Calculated properties

crystal	case	method	remark	result
amorphous InGaZnO4 of low density (5.24 g/cm³)	O atom (neighbours Zn at 1.84 Å (which has 4 O), In at 2.09 Å (5 O), In at 2.14 Å (5 O); 2.79 Å from the defect) at an O vacancy (charge +2; the missing O was bonded to 1 Ga and 3 Zn; nearest metals Zn at 1.8 Å, Ga at 2.0 Å, Zn at 2.8 Å, Zn at 2.8 Å and In at 3.5 Å)	r2SCAN meta-GGA	not checked against measurements; a learned potential made the glass; includes a lasting rearrangement of the glass; without the cell's charged background, about 0.2 eV higher per unit of positive charge; with the core hole its sign may differ	initial-state contribution to the O 1s binding energy shift from the average over O atoms in the defect-free film -0.16 eV; initial-state O 1s core-level binding energy shift relative to the same atom in the defect-free structure -0.34 eV
wurtzite aluminum nitride	scandium on the aluminum site, N_defect = 1E+20 cm-3, zero defect charge	PBEsol (partly with r2SCAN force constants) + T-matrix and Boltzmann transport	the same calculation in r2SCAN missed its lab check	mean defect scattering rate of 2 THz phonons 0.44 ns⁻¹; mean defect scattering rate of 3 THz phonons 3.1 ns⁻¹; mean defect scattering rate of 4 THz phonons 19 ns⁻¹; mean defect scattering rate of 6 THz phonons 140 ns⁻¹; mean defect scattering rate of 8 THz phonons 60 ns⁻¹; mean defect scattering rate of 12 THz phonons 27 ns⁻¹
gas-phase reaction Al(NMe2)3 → AlH(NMe2)2 + MeN=CH2	-	PBE0-D3(BJ)	not checked against measurements	298 K reaction enthalpy 175.9 kJ/mol; entropy change of the reaction at 298 K and 1 bar 184 J/(mol K)
amorphous SiO2 with 4.1 OH per nm²	reaction O-H* + HfCp(NMe2)3 → O-Hf(C5H5)(NMe2)2* + HNMe2 (HfCp(NMe2)3 = (cyclopentadienyl)tris(dimethylamido)hafnium) at a full inhibitor layer of 1,2,4-triazole (bound by triazole + OH* → C2H2N3* + H2O; 3.4 per nm²), 1.45 nm² cell, gas at 10 Pa	transition-state theory on optB88-vdW//r2SCAN+rVV10	not checked against measurements; a spectator ligand has slipped on or left its metal; from a constrained structure, not a true saddle; one patch of a glass that a learned potential made; the slab has a lower form; with estimated vibrations	log10 of the net rate per site in s⁻¹ at 150 °C, for this reaction in the absence of competing ones -14.4; log10 of the net rate per site in s⁻¹ at 250 °C, for this reaction in the absence of competing ones -12.6; log10 of the net rate per site in s⁻¹ at 350 °C, for this reaction in the absence of competing ones -11.4
amorphous In-Ga-Zn oxide (In:Ga:Zn = 1:3:2)	H atom (of a hydroxyl; nearest O at 0.971 and 2.23 Å; its O has Zn at 2.04 Å (which has 4 O), In at 2.13 Å (5 O), Zn at 2.36 Å (5 O)) at interstitial H (charge +1; as a hydroxyl; nearest metals Zn at 2.4 Å, Zn at 2.5 Å, In at 2.6 Å, Zn at 2.7 Å and Zn at 3.0 Å)	LAK on r2SCAN geometries	such values missed their lab check, which had only other elements; a learned potential made the glass	²H C_Q 0.283 MHz; quadrupolar asymmetry parameter ηQ 0.04
amorphous Al2O3 surface at a coverage of 7.2 OH per nm²	O atom (bonded to H and C; accepting an H bond from O, donating an H bond to O) of intact adsorbed tBuCOOH, surface coverage 0.90 nm⁻²	r2SCAN ΔSCF on r2SCAN+rVV10 geometries	not checked against measurements; one small patch, and a learned potential made the glass; the surface is metastable, as it has a lower form	core-level O 1s binding-energy shift (relative to O bonded to H and C in gaseous tBuCOOH) -0.68 eV; initial-state part of the O 1s shift (relative to O bonded to H and C in gaseous tBuCOOH) 0.73 eV; final-state (screening) part of the O 1s shift (relative to O bonded to H and C in gaseous tBuCOOH) -1.41 eV
Ga2O3 in the amorphous state	O atom (bonded to 3 Ga at 1.84 to 2.00 Å), quenched structure 4, no defects	r2SCAN with semicore states	such values missed their lab check; a learned potential made the glass	electric quadrupole coupling constant C_Q of the O-17 nucleus 5.46 MHz
Σ17 (410)[001] symmetric tilt grain boundary in rock-salt TiN	-	r2SCAN meta-GGA	not checked against measurements	grain-boundary energy γGB 2.145 J/m^2; excess volume per unit area 1.28 Å